Calculated properties

At the WC level, monoclinic Mg5BeS3Te3 in Cm, #8 shows a formation energy from the elements of -1.0 eV atom⁻¹. According to r²SCAN, TiFe3Al2 in P4/mmm (remark: doubtful: it includes the strain energy of another functional's geometry) has a formation energy from the elements of -0.2 eV atom⁻¹. According to HSE06, tetragonal Co3PdNi2 in P4/mmm, #123 (remark: doubtful: it includes the strain energy of another functional's geometry) has a formation energy from the elements of -0.1 eV atom⁻¹. At the r²SCAN level, orthorhombic MnNi3Te2Se2 in Cmm2, #35 shows a formation energy from the elements of -0.2 eV atom⁻¹. At the r2SCAN+D4 level, orthorhombic CdHg4SSe4 in Imm2, #44 shows a formation energy from the elements of -0.3 eV atom⁻¹. At the r²SCAN level, monoclinic Ta5TiC5Si in Cm, #8 shows a formation energy from the elements of -0.6 eV atom⁻¹. According to r2SCAN+rVV10, monoclinic Ni2Sn2Sb in P21/m, #11 (remark: doubtful: it includes the strain energy of another functional's geometry) has a formation energy from the elements of -0.1 eV atom⁻¹. According to MACE-MPA-0 (machine-learned potential), BaSrZr2O6 in Imm2 has a formation energy from the elements of -3.4 eV atom⁻¹.